Computed values

Task: estimate the r²SCAN+rVV10 result for the etch step OH(g) → OH (on its neighbour Si and a further Si), with the surface's Si-Si parted (the first reaction of OH• near the Si-Si back bond of (*Si)2Si(OH)2; once the site has reacted with 1 H2O) on Si(111) with every top Si atom bearing a single H (1.15 nm² cell) (remark: its electronic state is in doubt).
Answer: new Si–O bond length in the product 1.80 Å

Task: estimate the r²SCAN+rVV10 result for the reaction SiH2Cl2 → SiH2Cl* + Cl* (dissociative adsorption) on bare monoclinic ZrO2(-111) (1.33 nm² cell).
Answer: new Si-O bond length in the product 1.62 Å and new Cl-Zr bond length in the product 2.48 Å